Computed values

Q: What does r2SCAN+rVV10 give for an individual iridium atom adsorbed on Mo(110) bearing a (2×1) adlayer of oxygen in threefold-coordinated hollows at half-monolayer coverage (including reactions with the surface) (remark: this method missed its lab check; it reacts with the surface, and a lower structure may well be missing)?
A: The −E<sub>ads</sub>, relative to the free atom (positive for stable adsorption) is 5.81 eV.

Q: What does r2SCAN+rVV10 give for the reaction O-H* + Ru(cymene)(chd) → O-Ru(cymene)(chd·H)* (Ru(cymene)(chd) = (1,3-cyclohexadiene)(p-cymene)ruthenium) on a-HfO<sub>2</sub> (6.7 OH/nm²) (simulation cell cross-section 1.19 nm²) (remark: one patch of a glass that a learned potential made)?
A: The length of the new H-C bond in the product is 1.09 Å and the length of the new Ru-O bond in the product is 2.14 Å.

Q: What does PBEsol give for TiO<sub>2</sub> (anatase, 8 f.u.) with Ti partially replaced by 1 La and 1 Sb (stress-free P1 structure, lowest-energy arrangement identified) (remark: not checked against measurements)?
A: The lowest zone-center optical phonon frequency of the 24-atom cell without LO-TO splitting is 41 1/cm and the maximum zone-center optical frequency ω<sub>max</sub> for the 24-atom cell excluding LO-TO splitting is 870 1/cm.

Task: estimate the r2SCAN on HSE06 geometries result for the vacancy–boron complex (V<sub>Si</sub>–B<sub>Si</sub>) in zinc blende SiGe (an ordered alloy, charge -1, spin 1, about Cs symmetry, nucleus: Si with 4 Ge at 2.40 to 2.41 Å, 6.19 Å from the atom with the most spin, mean of 2 alike).
Answer: net unpaired spin inside the atomic Voronoi polyhedron 0.018 electrons

Q: What does B3LYP-D4/C-PCM give for the first transition state in the aqueous cleavage of the Si-Si bond of SiH2(SiH3)-SiH3 (a cluster model of silicon) by OH⁻ with N(CH3)4⁺ (3 further explicit waters, etchant at 1 mol/L, its parts already together, associative path; at this point: Si-O forms)?
A: The Si-Si bond distance (bond to the leaving group) is 2.342 Å, the modulus of the imaginary frequency ω<sub>i</sub> is 92 1/cm, the Si···O distance for the bond being formed is 2.234 Å and the angle θ between the incipient bond and the bond to the leaving group (LG) is 83 degrees.

Q: What does transition-state theory on ωB97M-V//r2SCAN+rVV10 give for the reaction SiCl4 → SiCl3* + Cl* on dried amorphous SiO2, with strained, exposed Si and 1.4 free OH per nm² (1.45 nm² cell, gas at 10 Pa) (remark: r2SCAN+rVV10 missed its lab check on sticking probabilities; one patch of a glass that a learned potential made; the slab has a lower form; with estimated vibrations)?
A: The log10 of the rate constant from the adsorbed state in s⁻¹ at 250 °C is 2.2.

Task: estimate the r2SCAN result for missing O atom near the interface of a Si<sub>2</sub>N<sub>2</sub>O film on Si(001) (2-coordinated site (all Si) in amorphous Si<sub>2</sub>N<sub>2</sub>O, 2.8 Å away from interface 2) (remark: one site in one model; one charge is only metastable; the same calculation in HSE06 missed its lab check).
Answer: Fermi energy relative to the Si VBM at which charge states +2 and 0 are equally stable -0.01 eV and Fermi energy relative to the Si VBM at which charge states +1 and 0 are equally stable -0.42 eV

Q: What does r2SCAN ΔSCF on r2SCAN+rVV10 geometries give for a C atom (bonded to 3 H and Si; one of 3 alike) of intact adsorbed SiMe3(NMe2) on bare W(110) slab (at a coverage of 0.88/nm²) (remark: not checked against measurements)?
A: The C 1s core-electron binding-energy shift excluding final-state screening, relative to C coordinated by 3 H and Si in gas-phase SiMe₃(NMe₂), once the work function of the surface without adsorbates is added is 1.88 eV.

Q: What does DD-RSH-CAM give for a chromium dopant on a zirconium site in ZrO<sub>2</sub> in Pca2<sub>1</sub> (remark: less sure for a partly filled d or f shell; a charge may not be stable; the carriers may be the host's own; this method missed its lab check)?
A: The transition level ε(2-/3-) measured from the VBM is 6.27 eV and the transition level ε(2-/3-) measured down from the CBM is 0.19 eV.

Q: What does r2SCAN+rVV10 give for wurtzite ZnO with Cd on 25% of the cation sites ((0001) film at -1% biaxial strain, one quasi-random Zn36Cd12O48 cell)?
A: The crystallographic density is 6.163 g cm⁻³, the ω<sub>eff</sub>,⊥ of the polar phonons (⊥ c) is 390 1/cm and the effective IR-active phonon frequency for E ∥ c is 374 1/cm.

Q: What does HSE06 give for a gallium dopant on a titanium site in rutile TiO<sub>2</sub> in P4<sub>2</sub>/mnm (charge 0, spin 1/2, about C1 symmetry, nucleus: O with 3 Ti at 1.92 to 2.04 Å, 2.74 Å from the atom with the most spin, mean of 2 alike)?
A: The a<sub>iso</sub>(¹⁷O) is -3.26 MHz, the A<sub>dip</sub>(¹⁷O) (A∥ = A<sub>iso</sub> + 2A_dip) is -3.59 MHz, the ¹⁷O quadrupolar coupling constant C<sub>Q</sub> is 1.77 MHz, the nuclear quadrupole coupling asymmetry η is 0.71, the net unpaired spin inside the atomic Voronoi polyhedron is 0.019 electrons and the spin-up minus spin-down s occupation in the atom's PAW sphere is 0.001 electrons.

Task: estimate the r2SCAN + T-matrix and Boltzmann transport result for a calcium dopant on a gallium site in zinc blende GaAs in F-43m (charge state -1, free-carrier scattering neglected, defect concentration 1 × 10²⁰ cm⁻³) (remark: this method missed its lab check on dopants that give free carriers; the defect's scattering is probably a little low).
Answer: lattice thermal conductivity at room temperature with a boundary scattering length of 20 nm 5.41 W m⁻¹ K⁻¹, lattice thermal conductivity at room temperature with a boundary scattering length of 100 nm 9.86 W m⁻¹ K⁻¹ and lattice thermal conductivity at room temperature with a boundary scattering length of 1000 nm 14.9 W m⁻¹ K⁻¹

Q: What does transition-state theory on rev-vdW-DF2//r2SCAN+rVV10 give for the reaction SiH3Cl(g) → SiH2Cl* + H* (dissociative adsorption) at facing atoms of two dimer rows (bare Si and bare Si) on clean Si(001)-2×1 (2.36 nm² cell) (remark: r2SCAN+rVV10 missed its lab check on barriers)?
A: The log10 reaction rate (s⁻¹ per free site, from the gas, 1 Torr, 400 °C) is 4.0, the log10 reaction rate (s⁻¹ per free site, from the gas, 1 Torr, 600 °C) is 3.5, the log10 reaction rate (s⁻¹ per free site, from the gas, 1 Torr, 800 °C) is 3.2, the log10 reaction rate (s⁻¹ per free site, from the gas, 1 Torr, 1000 °C) is 3.1, the log10(k/s⁻¹) from the adsorbed state at 400 °C is 11.8 and the log10(k/s⁻¹) from the adsorbed state at 600 °C is 11.9.

Task: estimate the r2SCAN-D4//ωB97X-D3(BJ) result for the gas-phase dissociative ionization e⁻ + P(OEt)2 → P(OEt)⁺ + OEt + 2 e⁻ (remark: not checked against measurements; a structure keeps a stray imaginary mode).
Answer: thermochemical threshold at 0 K 11.17 eV

Task: estimate the scalar-relativistic CCSD(T) result for the manganese–antimony neutral-atom pair in isolation (different orbitals for different spins, lowest state found) (remark: unlike r2SCAN's).
Answer: 2M_S at R = 1.2 Å 0.00 and 2M_S at R = 1.6 Å 2

Q: What does RPBE give for an isolated Ru adatom on Rh(111) (before reaction with the surface) (remark: the same calculation in r2SCAN+rVV10 missed its lab check)?
A: The −E<sub>ads</sub>, relative to the free atom (positive for stable adsorption) is 3.98 eV.

Task: estimate the r2SCAN result for a Zn atom (neighbours O at 2.02, 2.02, 2.08, 2.13 and 2.37 Å; nearest metal Ga at 2.81 Å) in amorphous In-Ga-Zn oxide (In:Ga:Zn = 1:3:2) (defect-free, quenched sample 5) (remark: not checked against measurements; a learned potential made the glass).
Answer: Zn 1s binding energy shift in the initial-state approximation, relative to the Zn mean in the pristine film 0.37 eV

Q: What does B2GP-PLYP-D3(BJ)//ωB97X-D3(BJ) give for the gas-phase dissociative ionization e⁻ + GeCl3(NHtBu) → GeCl3 + NHtBu⁺ (rearranged) + 2 e⁻ (remark: not checked against measurements)?
A: The thermochemical threshold at 0 K is 8.37 eV.

Q: What does PBEsol on r2SCAN geometries give for a knocked-on magnesium atom in MgO in Fm-3m (E<sub>recoil</sub> = 39.1 eV, single run, T = 0 K, N = 184 atoms, CN = 6 (O), PKA direction [-0.03 0.87 1], 41° off the PKA→O bond vector, impact parameter b = 0.2 Å to Mg 3.0 Å ahead) (remark: not checked against measurements; may depend on the cell's size, as an interstitial ended nearer an image of its vacancy)?
A: The stored defect energy after relaxation is 9.65 eV.

Task: estimate the DD-PBE0 on r2SCAN+rVV10 geometries result for NaCl-type MgO with 2 Be substituted for Mg per 16 formula units ((111) layer commensurately strained to VN, single SQS realization, P1 space group) (remark: not checked against measurements).
Answer: computed bandgap 8.13 eV

Task: estimate the r2SCAN-D4//PBE0-D3(BJ) result for the gas-phase reaction InCl2(NC4H8) → InCl2 + NC4H8 (NC4H8: pyrrolidino) (remark: not checked against measurements).
Answer: BDE at 298 K 194.4 kJ/mol

Task: estimate the PBEsol result for Ag self-diffusion along the Σ17 (410)[001] symmetric tilt grain boundary in fcc Ag (remark: the same calculation in r2SCAN missed its lab check; may depend on the cell's width).
Answer: energy barrier for migration of silver self-interstitials parallel to [1-40] 0.95 eV

Q: What does LAK + Boltzmann transport with a constant mean free path give for Li<sub>3</sub>Tl in Fm-3m (r²SCAN geometry) (remark: the same calculation in r2SCAN missed its lab check)?
A: The n<sub>H</sub>(295 K) from the magnitude of the mean Hall coefficient is 10.0 ×10²² cm⁻³ and the Hall-effect mobility at 295 K per nm of carrier mean free path is 0.604 cm² V⁻¹ s⁻¹.

Q: What does r2SCAN give for a Ga atom (bonded to 4 O; 2.88 Å from the defect) at interstitial H (charge -1; as H on metal; nearest metals Ga at 1.6 Å, Zn at 1.8 Å, Zn at 2.8 Å, Ga at 2.9 Å and Ga at 2.9 Å) in amorphous oxide of Ga and Zn in the atomic ratio 1:2 (remark: not checked against measurements; a learned potential made the glass; usually not the lowest form at this charge; without the cell's charged background, about 0.2 eV higher per unit of positive charge; with the core hole its sign may differ)?
A: The Ga 1s binding energy shift in the initial-state approximation, relative to the Ga mean in the pristine film is -0.19 eV and the defect-induced initial-state shift in the Ga 1s binding energy of the same atom is -0.08 eV.

Task: estimate the harmonic transition-state theory on rev-vdW-DF2 result for O<sub>2</sub>* → 2 O* on Cp-precovered Ru(0001) (1.3 Cp/nm²) (cell cross-section 1.59 nm^2) (remark: this method missed its lab check on clean surfaces' barriers).
Answer: log10 of the backward rate constant in site⁻¹ s⁻¹ at 300 °C and unit coverages -18.6

Task: estimate the PBEsol on HSE06 geometries result for the phosphorus–carbon complex (P<sub>Si</sub>–C<sub>N</sub>) in beta-Si<sub>3</sub>N<sub>4</sub> (charge +1, spin 1/2, on the N site with 3 Si at a mean 1.73 Å, about Cs symmetry, nucleus: Si with 3 N at 1.72 to 1.73 Å and 1 C at 1.84 Å, 1.84 Å from the atom with the most spin, mean of 2 alike).
Answer: net unpaired spin inside the atomic Voronoi polyhedron 0.011 electrons

Task: estimate the harmonic transition-state theory on optB88-vdW//rev-vdW-DF2 result for the H<sub>2</sub>* + F* → HF* + H* step on the Si-terminated (112) facet of tetragonal MoSi<sub>2</sub> (remark: the same calculation in rev-vdW-DF2 missed its lab check on barriers).
Answer: log10 of the forward rate constant in s⁻¹ at 200 °C, per site at unit coverages -8.8, log10 of the forward rate constant in s⁻¹ at 300 °C, per site at unit coverages -5.7, log10 of the forward rate constant in s⁻¹ at 400 °C, per site at unit coverages -3.5 and log10 of the backward rate constant in site⁻¹ s⁻¹ at 300 °C and unit coverages 5.9

Task: estimate the PBEsol ΔSCF on r2SCAN+rVV10 geometries result for a C atom (bonded to H and 2 C, and to Ru of the surface; one of 2 alike) of intact adsorbed (2,4-dimethylpentadienyl)(ethylcyclopentadienyl)ruthenium on bare RuAl(110) (coverage 1.00 per nm²) (remark: not checked against measurements; partly dissociated, with a bond stretched by over 18%).
Answer: core-level C 1s binding-energy shift (relative to C bonded to H, 2 C and Ru in gaseous Ru(EtCp)(dmpd), 1.42, 1.43 and 2.20 Å from its heavy neighbours, after adding the adsorbate-free surface's work function) -0.84 eV

Task: estimate the HSE06 (relaxed in HSE06) + transition-state theory with r2SCAN prefactors result for H_i defect in amorphous In-Zn oxide, cation ratio In:Zn = 1:3 (S2 (153-atom structural model)) (remark: a learned potential made the glass; the activation energy is too high, to judge by measurements).
Answer: log10 D (cm²/s) at 100 °C, q = +1 -20.8, log10 D (cm²/s) at 200 °C, q = +1 -16.5, log10 D (cm²/s) at 300 °C, q = +1 -13.7 and log10 D (cm²/s) at 400 °C, q = +1 -11.7

Q: What does HSE06 ΔSCF on r2SCAN geometries give for an O atom (of a hydroxyl; neighbours Ga at 1.89 Å (which has 4 O), Zn at 2.02 Å (4 O); H at 0.966 Å; 0.97 Å from the defect) at an O vacancy holding two H (charge +2; as one H on metal and a hydroxyl; the missing O was bonded to 2 In and 1 Zn; nearest metals In at 2.0 Å, Zn at 2.5 Å, Zn at 2.8 Å, Zn at 3.7 Å and Ga at 4.0 Å) in a-InGaZnO<sub>4</sub> at a low density of 4.75 g/cm³ (remark: a learned potential made the glass; includes a lasting rearrangement of the glass; without the cell's charged background, about 0.2 eV higher per unit of positive charge)?
A: The ΔBE(O 1s) relative to the O mean in the defect-free film is 1.94 eV.

Q: What does PBE0-D3(BJ) give for the gas-phase reaction WF(OH)5 → W(OH)5 + F?
A: The BDE at 298 K is 426.0 kJ/mol and the ΔS of reaction at T = 298 K and p = 1 bar is 148 J/(mol K).

Task: estimate the PBE0-D3(BJ) result for the gas-phase reaction Mg(guan)2 → Mg(guan) + guan (guan: N,N'-diisopropyl-2-dimethylamidoguanidinato).
Answer: Mg-N internuclear distance to the outgoing ligand in the undissociated reactant 2.049 Å, sum of Wiberg-Mayer bond orders to the leaving ligand 0.37, Q<sub>Bader</sub>(L), L = leaving ligand, reactant geometry -0.85 e and bond snapping energy (electronic, unrelaxed fragments) 498 kJ/mol